Simulation summary

| Compound | Case | Functional | Remark | Initial-state O 1s core-level binding energy shift relative to the O average in the defect-free film [eV] | O 1s binding energy shift in the initial-state approximation, relative to the same atom without the defect [eV] |
|---|---|---|---|---|---|
| a-InGaO (In:Ga = 1:2) | O atom (bonded to 1 In and 2 Ga; 3.61 Å from the defect) (the higher in shift of 2 such) at an O vacancy with one H 2.7 Å away (charge -1; as H on metal; the missing O was bonded to 1 In and 2 Ga; the metals nearest to the vacant site are Ga at 0.8 Å, In at 2.3 Å, Ga at 2.8 Å, Ga at 3.2 Å and Ga at 3.5 Å) | r²SCAN | not checked against measurements; a learned potential made the glass; metals trap two of the electrons, and in HSE06 such forms are almost never as stable as charge +1; without the cell's charged background, about 0.2 eV higher per unit of positive charge; with the core hole its sign may differ | 0.23 | -0.35 |
| amorphous multicomponent oxide with In, Ga and Zn cations in a mole ratio of 1:4:1 | O atom (bonded to 1 In, 1 Ga and 1 Zn; 2.76 Å from the defect) at interstitial H (charge +1; as a hydroxyl; nearest metals Ga at 2.4 Å, Ga at 2.4 Å, Ga at 2.8 Å, Zn at 3.0 Å and Ga at 3.1 Å) | r²SCAN | not checked against measurements; a learned potential made the glass; without the cell's charged background, about 0.2 eV higher per unit of positive charge; with the core hole its sign may differ | -0.25 | 0.07 |
| amorphous multicomponent oxide with In, Ga and Zn cations in a mole ratio of 1:1:2 | O atom (bonded to 2 Ga and 1 Zn; 3.42 Å from the defect) at an O vacancy (charge 0; the missing O was bonded to 2 Ga and 1 Zn; nearest metals Ga at 1.5 Å, Ga at 1.7 Å, Zn at 2.0 Å, Zn at 3.5 Å and Ga at 3.6 Å) | r²SCAN | not checked against measurements; a learned potential made the glass; with the core hole its sign may differ | 0.65 | 0.12 |
| a-InZnO (In:Zn = 2:1) | O atom (bonded to 3 In; 3.87 Å from the defect) at interstitial H (charge -1; as H on metal; nearest metals In at 1.8 Å, In at 1.9 Å, In at 3.0 Å, In at 3.4 Å and Zn at 3.7 Å) | r²SCAN | not checked against measurements; a learned potential made the glass; usually not the lowest form at this charge; includes a lasting rearrangement of the glass; without the cell's charged background, about 0.2 eV higher per unit of positive charge; with the core hole its sign may differ | -0.68 | 0.15 |
| amorphous multicomponent oxide with In, Ga and Zn cations in a mole ratio of 3:1:2 | O atom (bonded to 1 In and 3 Zn; 3.90 Å from the defect) at interstitial H (charge -1; as a hydroxyl; nearest metals Ga at 2.3 Å, Zn at 2.6 Å, In at 2.7 Å, Ga at 2.8 Å and In at 2.8 Å) | r²SCAN | not checked against measurements; a learned potential made the glass; it may ionize in a larger cell; metals trap two of the electrons, and in HSE06 such forms are almost never as stable as charge +1; without the cell's charged background, about 0.2 eV higher per unit of positive charge; with the core hole its sign may differ | 0.15 | 0.02 |
| amorphous multicomponent oxide with In, Ga and Zn cations in a mole ratio of 3:2:1 | O atom (neighbours Ga at 1.85 Å (which has 4 O), In at 2.19 Å (6 O), In at 2.22 Å (4 O); 3.24 Å from the defect) at an O vacancy (charge 0; the missing O was bonded to 3 In and 1 Zn; nearest metals In at 1.9 Å, Zn at 1.9 Å, In at 2.1 Å, In at 3.2 Å and Zn at 3.5 Å) | r²SCAN | not checked against measurements; a learned potential made the glass; it may ionize in a larger cell; with the core hole its sign may differ | -0.29 | -0.25 |
| a-GaZnO (Ga:Zn = 5:1) | O atom (bonded to 3 Ga; 3.55 Å from the defect) at interstitial H (charge +1; as a hydroxyl; nearest metals Ga at 2.4 Å, Ga at 2.4 Å, Ga at 2.5 Å, Ga at 2.9 Å and Zn at 3.1 Å) | r²SCAN | not checked against measurements; a learned potential made the glass; without the cell's charged background, about 0.2 eV higher per unit of positive charge; with the core hole its sign may differ | -0.24 | -0.03 |
| amorphous Ga-Zn oxide (Ga:Zn = 1:2) | O atom (bonded to 1 Ga and 2 Zn; 3.29 Å from the defect) at an O vacancy with one H 3.9 Å away (charge -1; as H on metal; the missing O was bonded to 4 Zn; the metals nearest to the vacant site are Zn at 1.6 Å, Zn at 1.8 Å, Zn at 1.9 Å, Zn at 2.1 Å and Zn at 2.9 Å) | r²SCAN | not checked against measurements; a learned potential made the glass; it may ionize in a larger cell; metals trap two of the electrons, and in HSE06 such forms are almost never as stable as charge +1; without the cell's charged background, about 0.2 eV higher per unit of positive charge; with the core hole its sign may differ | -0.13 | -0.16 |
| amorphous multicomponent oxide with In, Ga and Zn cations in a mole ratio of 1:1:4 | O atom (bonded to 1 In, 1 Ga and 2 Zn; to 1 In, 1 Ga and 1 Zn without the defect; 3.20 Å from the defect) at an O vacancy holding one H (charge -1; as H on metal; the missing O was bonded to 1 In, 1 Ga and 2 Zn; nearest metals Ga at 1.9 Å, Zn at 2.1 Å, In at 2.4 Å, Zn at 2.6 Å and In at 3.3 Å) | r²SCAN | not checked against measurements; a learned potential made the glass; it may ionize in a larger cell; metals trap two of the electrons, and in HSE06 such forms are almost never as stable as charge +1; without the cell's charged background, about 0.2 eV higher per unit of positive charge; with the core hole its sign may differ | -0.26 | -0.13 |
| amorphous In-Zn oxide (In:Zn = 1:3) | O atom (bonded to 2 In and 2 Zn; 3.47 Å from the defect) at an O vacancy (charge 0; the missing O was bonded to 3 In and 1 Zn; nearest metals In at 1.8 Å, In at 2.0 Å, Zn at 2.5 Å, In at 2.7 Å and In at 3.5 Å) | r²SCAN | not checked against measurements; a learned potential made the glass; it may ionize in a larger cell; with the core hole its sign may differ | 0.01 | -0.04 |
| amorphous In-Ga-Zn oxide (In:Ga:Zn = 2:1:3) | O atom (bonded to 1 In, 1 Ga and 2 Zn; 3.99 Å from the defect) at interstitial H (charge +1; as a hydroxyl; nearest metals In at 2.4 Å, Zn at 2.4 Å, Zn at 2.5 Å, Zn at 2.6 Å and Zn at 2.7 Å) | r²SCAN | not checked against measurements; a learned potential made the glass; without the cell's charged background, about 0.2 eV higher per unit of positive charge; with the core hole its sign may differ | 0.61 | 0.17 |
| a-InGaO (In:Ga = 1:5) | O atom (bonded to 3 Ga; 3.31 Å from the defect) at an O vacancy with one H 3.0 Å away (charge -1; as H on metal; the missing O was bonded to 3 Ga; the metals nearest to the vacant site are Ga at 1.4 Å, Ga at 1.7 Å, Ga at 2.2 Å, Ga at 3.5 Å and Ga at 3.5 Å) | r²SCAN | not checked against measurements; a learned potential made the glass; metals trap two of the electrons, and in HSE06 such forms are almost never as stable as charge +1; includes a lasting rearrangement of the glass; without the cell's charged background, about 0.2 eV higher per unit of positive charge; with the core hole its sign may differ | 0.21 | -0.07 |
| amorphous multicomponent oxide with In, Ga and Zn cations in a mole ratio of 3:1:1 | O atom (bonded to 4 In; 3.32 Å from the defect) at an O vacancy with one H 4.0 Å away (charge -1; as H on metal; the missing O was bonded to 2 In and 2 Zn; the metals nearest to the vacant site are Ga at 1.6 Å, In at 1.6 Å, Zn at 2.1 Å, Ga at 3.2 Å and Zn at 3.4 Å) | r²SCAN | not checked against measurements; a learned potential made the glass; it may ionize in a larger cell; metals trap two of the electrons, and in HSE06 such forms are almost never as stable as charge +1; without the cell's charged background, about 0.2 eV higher per unit of positive charge; with the core hole its sign may differ | -0.02 | -0.28 |
| amorphous multicomponent oxide with In, Ga and Zn cations in a mole ratio of 5:1:6 | O atom (bonded to 1 In, 1 Ga and 1 Zn; 2.88 Å from the defect) at an O vacancy holding two H (charge +2; as one H on metal and a hydroxyl; the missing O was bonded to 4 Zn; nearest metals Zn at 1.9 Å, Zn at 1.9 Å, Zn at 2.0 Å, Zn at 2.0 Å and Ga at 3.6 Å) | r²SCAN | not checked against measurements; a learned potential made the glass; without the cell's charged background, about 0.2 eV higher per unit of positive charge; with the core hole its sign may differ | 0.15 | 0.28 |
| a-GaZnO (Ga:Zn = 2:1) | O atom (bonded to 3 Ga; 3.48 Å from the defect) at an O vacancy holding one H (charge +1; as H on metal; the missing O was bonded to 2 Ga and 1 Zn; nearest metals Ga at 1.6 Å, Zn at 2.4 Å, Ga at 2.4 Å, Ga at 3.1 Å and Ga at 3.1 Å) | r²SCAN | not checked against measurements; a learned potential made the glass; without the cell's charged background, about 0.2 eV higher per unit of positive charge; with the core hole its sign may differ | 0.53 | -0.05 |
| amorphous In2O3 | O atom (bonded to 3 In; 3.58 Å from the defect) at an O vacancy holding two H (charge 0; as two H on metals; the missing O was bonded to 3 In; nearest metals In at 2.2 Å, In at 2.3 Å, In at 2.4 Å, In at 3.2 Å and In at 3.2 Å) | r²SCAN | not checked against measurements; a learned potential made the glass; with the core hole its sign may differ | -0.49 | 0.03 |
| amorphous In-Ga-Zn oxide (In:Ga:Zn = 1:3:2) | O atom (bonded to 1 Ga and 2 Zn; 3.07 Å from the defect) at an O vacancy (charge 0; the missing O was bonded to 2 Ga and 1 Zn; nearest metals Ga at 1.5 Å, Ga at 1.5 Å, Zn at 2.0 Å, Ga at 2.9 Å and Zn at 3.5 Å) | r²SCAN | not checked against measurements; a learned potential made the glass; with the core hole its sign may differ | -0.16 | 0.12 |
| amorphous In-Ga-Zn oxide (In:Ga:Zn = 1:2:1) | O atom (bonded to 1 In and 2 Ga; 2.91 Å from the defect) at an O vacancy (charge +2; the missing O was bonded to 2 Ga and 2 Zn; nearest metals Ga at 2.1 Å, Zn at 2.2 Å, Zn at 2.5 Å, Ga at 2.6 Å and Ga at 3.4 Å) | r²SCAN | not checked against measurements; a learned potential made the glass; without the cell's charged background, about 0.2 eV higher per unit of positive charge; with the core hole its sign may differ | 0.43 | 0.07 |
| amorphous multicomponent oxide with In, Ga and Zn cations in a mole ratio of 2:3:1 | O atom (bonded to 1 In and 2 Ga; 3.39 Å from the defect) at interstitial H (charge +1; as a hydroxyl; nearest metals Ga at 2.5 Å, Ga at 2.6 Å, Ga at 2.6 Å, Zn at 2.7 Å and In at 2.8 Å) | r²SCAN | not checked against measurements; a learned potential made the glass; without the cell's charged background, about 0.2 eV higher per unit of positive charge; with the core hole its sign may differ | 0.28 | 0.02 |
| amorphous Ga-Zn oxide (Ga:Zn = 1:5) | O atom (bonded to 1 Ga and 3 Zn; 2.48 Å from the defect) at interstitial H (charge -1; as H on metal; nearest metals Zn at 1.5 Å, Zn at 2.0 Å, Zn at 2.7 Å, Zn at 2.8 Å and Zn at 3.0 Å) | r²SCAN | not checked against measurements; a learned potential made the glass; usually not the lowest form at this charge; without the cell's charged background, about 0.2 eV higher per unit of positive charge; with the core hole its sign may differ | 0.54 | -0.02 |
| amorphous Ga-Zn oxide (Ga:Zn = 1:1) | O atom (neighbours Ga at 1.91 Å (which has 4 O), Ga at 1.92 Å (4 O), Ga at 1.98 Å (4 O); 2.19 Å from the defect) at an O vacancy (charge +2; the missing O was bonded to 3 Ga; nearest metals Ga at 1.8 Å, Ga at 1.8 Å, Ga at 2.3 Å, Zn at 3.3 Å and Zn at 3.4 Å) | r²SCAN | not checked against measurements; a learned potential made the glass; includes a lasting rearrangement of the glass; without the cell's charged background, about 0.2 eV higher per unit of positive charge; with the core hole its sign may differ | 1.07 | 0.90 |
| a-InZnO (In:Zn = 1:2) | O atom (bonded to 1 In and 3 Zn; 2.98 Å from the defect) at interstitial H (charge -1; as H on metal; nearest metals Zn at 1.6 Å, Zn at 1.8 Å, Zn at 2.5 Å, In at 2.9 Å and Zn at 3.3 Å) | r²SCAN | not checked against measurements; a learned potential made the glass; usually not the lowest form at this charge; without the cell's charged background, about 0.2 eV higher per unit of positive charge; with the core hole its sign may differ | 0.15 | 0.07 |
| a-InZnO (In:Zn = 1:5) | O atom (bonded to 4 Zn; 3.38 Å from the defect) at an O vacancy (charge 0; the missing O was bonded to 4 Zn; nearest metals Zn at 1.7 Å, Zn at 1.8 Å, Zn at 1.9 Å, Zn at 2.1 Å and Zn at 3.2 Å) | r²SCAN | not checked against measurements; a learned potential made the glass; it may ionize in a larger cell; with the core hole its sign may differ | -0.33 | 0.03 |
| amorphous multicomponent oxide with In, Ga and Zn cations in a mole ratio of 4:1:1 | O atom (bonded to 2 In, 1 Ga and 1 Zn; 3.57 Å from the defect) at an O vacancy (charge +2; the missing O was bonded to 2 In, 1 Ga and 1 Zn; nearest metals Zn at 2.2 Å, Ga at 2.3 Å, In at 2.5 Å, In at 2.5 Å and Ga at 3.2 Å) | r²SCAN | not checked against measurements; a learned potential made the glass; includes a lasting rearrangement of the glass; without the cell's charged background, about 0.2 eV higher per unit of positive charge; with the core hole its sign may differ | 0.45 | -0.10 |